Calculated properties

NaSr2LaS4 (P2/m), neutral S vacancy (next to 2 La, 1 Na and 3 Sr), 32-atom cell
functional: r2SCAN+D4
remark: doubtful
total spin moment per cell: 0.115 Bohr magnetons
largest local spin magnetic moment μ_spin: 0.020 Bohr magnetons

Cd3ZnS2Se2 (Amm2), neutral sulfur-site vacancy (4-fold site), supercell of 32 atoms
functional: DFT-PBEsol
average nearest-neighbor outward relaxation at the defect site: -0.452 Å
largest atomic shift in the host crystal: 0.940 Å

Hf5Bi4 (I4/m), neutral hafnium-site vacancy (13-fold site), supercell of 27 atoms
functional: DFT (r2SCAN)
electronic density of states near the Fermi level (within about 0.4 eV): 0.817 states/eV per atom

NbNi3 (P6_3/mmc), (0001) surface, slab thickness = 6.4 Å
functional: TASK
work function φ: 4.53 eV

NpS2 (P4/nmm)
functional: HISS
largest local spin magnetic moment μ_spin: 3.594 Bohr magnetons

TiMnGa4 (P4/mmm), hafnium replacing titanium, 1 in every 4 substituted
functional: DFT (r2SCAN)
unit cell dimension a: 4.391 Å
cell length c: 5.394 Å
average of the 10 shortest interatomic distances from the doping site: 2.691 Å
relative change in volume per atom: 2.043 %

stannite Cu2HgGeTe4 (I-42m)
functional: DFT-PBEsol
atomic volume: 28.0 Å³ per atom

RhCoCuAl3 (C2), gold replacing rhodium, 1 in every 4 substituted
functional: DFT (r2SCAN)
electronic density of states near the Fermi level (within about 0.4 eV): 0.411 states/eV per atom

Hf3P (I-4), (110) surface, slab thickness = 15.0 Å
functional: MGGAC
electronic density of states near the Fermi level (within about 0.2 eV): 0.658 states/eV per atom

HgZn4S4Se (Imm2), (100) surface, slab thickness = 5.8 Å
functional: DFT-PBEsol
CBM depth below vacuum: 4.03 eV

InTeS (P2_1/c), (010) surface, slab thickness = 10.4 Å
functional: DFT-PBEsol
IP: 5.40 eV

Cd4ZnS4Te (Imm2), neutral sulfur-site vacancy (site 4 of 4), 30-atom simulation cell, with respect to the elemental phases
functional: hybrid DFT (HSE06)
remark: doubtful: it includes the strain energy of another functional's geometry
E_form: 3.10 eV

Y3PdZn3Si2 (P31m), neutral zinc-site vacancy, 27-atom simulation cell, with respect to the elemental phases
functional: DFT-PBEsol
E_form: 1.80 eV

PdTl2F6 (P-3m1)
functional: r2SCAN+SOC
remark: doubtful
electron effective mass m*: 3.44 m_e

Ba2Pd6GeAs (R-3m)
functional: optPBE-vdW
remark: doubtful: it includes the strain energy of another functional's geometry
ΔE_f: -0.65 eV/atom

Sr4Bi2O (P2_1/m), neutral strontium-site vacancy (site 2 of 3), supercell of 28 atoms
functional: DD-PBE0
calculated widest gap in the density of states around E_F: 0.802 eV
calculated gap between the highest occupied and lowest unoccupied levels: 0.802 eV

4Hb-TaSe2 (P6_3/mmc)
functional: HSE06+D3(BJ)
electronic density of states near the Fermi level (within about 0.4 eV): 0.427 states/eV per atom

alpha-cristobalite BeF2, (001) surface, slab thickness = 8.3 Å
functional: DFT-PBEsol
calculated E_g^dir: 6.976 eV

ScGaAl, (001) film, thickness ≈ 8 Å, indices referred to the ordered cell
functional: DFT (LDA)
electronic density of states near the Fermi level (within about 0.2 eV): 0.635 states/eV per atom

Zn2Cr3O8 (C2/m)
functional: DFT-PBEsol
atomic volume: 10.4 Å³ per atom

Ge2Si3C3 (Pm), boron replacing germanium (site 2 of 2), 1 in every 8 substituted
functional: hybrid DFT (HSE06)
remark: doubtful
ΔE_sub: -0.73 eV

ordered K1.5Na0.5O (P-3m1)
functional: DFT-PBEsol
density: 1.781 g/cm³
avg. NN distance r_NN: 2.467 Å
unit cell dimension a: 7.830 Å
average distance between Na and its 3 nearest neighbours: 2.358 Å
average distance between K and its 3 nearest neighbours: 2.578 Å

Y2IrNiB2N2 (P-4m2), neutral antisite boron on the nickel sublattice, supercell of 32 atoms
functional: DFT (r2SCAN)
average nearest-neighbor outward relaxation at the defect site: 0.065 Å
largest atomic shift in the host crystal: 0.169 Å

Ta5WC6 (C2/m), neutral tantalum-site vacancy (site 2 of 3), supercell of 36 atoms
functional: DFT (r2SCAN)
average nearest-neighbor outward relaxation at the defect site: 0.015 Å
largest atomic shift in the host crystal: 0.175 Å

Li8Be4SnGe3 (P-43m)
functional: HSEsol
electron effective mass m*: 0.30 m_e

Pt3Cu (R-3m), (10-10) surface, slab thickness = 4.7 Å
functional: DFT-PBEsol
surface energy σ: 2.07 J m-2

IrGa2 (P-62m), neutral gallium-site vacancy (12-fold site), supercell of 27 atoms
functional: DFT (LDA)
electronic density of states near the Fermi level (within about 0.4 eV): 0.349 states/eV per atom

WCo4Al (P-3m1), manganese replacing cobalt (site 2 of 3), 1 in every 24 substituted
functional: DFT (r2SCAN)
remark: doubtful
ΔE_sub: -0.07 eV

Hf2Zr2C3O (R-3m)
functional: vdW-DF2
electronic density of states near the Fermi level (within about 0.4 eV): 0.297 states/eV per atom

MoIr2Al (P4/mmm), (110) surface, 8.0 Å film
functional: DFT (LDA)
work function φ: 5.06 eV

SrPtH4 (Immm), (001) surface, 10.5 Å film
functional: hybrid DFT (HSE06)
film thickness (nucleus to nucleus): 9.484 Å
shortest interatomic distance: 1.637 Å

monoclinic MgWO4, silver replacing tungsten, 1 in every 4 substituted
functional: GAM
total spin moment per cell: 1 Bohr magnetons
largest local spin magnetic moment μ_spin: 0.391 Bohr magnetons